Simulation summary

r2SCAN ΔSCF on r2SCAN+rVV10 geometries run on amorphous Si3N4 with 4.3 NH2 and 4.3 NH per nm², Hf atom (in Br3Hf; bonded to 3 Br, and to 2 N of the surface) of reacted HfBr4 (split into Br3Hf (on N) and Br (on Si)), coverage 0.86 per nm² (remark: not checked against measurements; one small patch, and a learned potential made the glass; the surface is metastable, as it has a lower form; other products may be lower; less sure for a transition metal in a compound) finished: Hf 4f7/2 binding-energy shift excluding final-state relaxation, relative to Hf coordinated to 4 Br in gaseous HfBr4 = -1.77 eV
r2SCAN ΔSCF on r2SCAN+rVV10 geometries run on α-cristobalite SiO2(101) surface with 4.9 single silanol groups per nm², Hf atom (in C6H20HfN3O3Zr; bonded to 3 O, and to 2 O of the surface) of the adsorbed product of the step Hf-O-H* + Zr(NMe2)4 → Hf-O-Zr(NMe2)3* + HNMe2 (earlier: HfCl4 binds at O-H and loses Cl as HCl, then H2O replaces the grafted group's Cl with OH, releasing HCl (three times)), coverage 0.61 per nm² (remark: not checked against measurements; the product may have lower forms; less sure for a transition metal in a compound) finished: Hf 4f7/2 binding-energy shift excluding final-state relaxation, relative to Hf coordinated to 4 Cl in gaseous HfCl4 = -1.42 eV
r2SCAN ΔSCF on r2SCAN+rVV10 geometries run on O-terminated TiN(111) (1 ML of O on the sites of the next N layer, with H on one third of the O atoms), Hf atom (in C6H18HfN3; bonded to 3 N, and to O of the surface) of the adsorbed product of the step O-H* + Hf(NMe2)4 → O-Hf(NMe2)3* + HNMe2, coverage 1.08 per nm² (remark: not checked against measurements; an idealized termination; the product may have lower forms; less sure for a transition metal in a compound) finished: initial-state part of the Hf 4f7/2 shift (relative to Hf bonded to 4 N in gaseous Hf(NMe2)4, after adding the adsorbate-free surface's work function) = 0.72 eV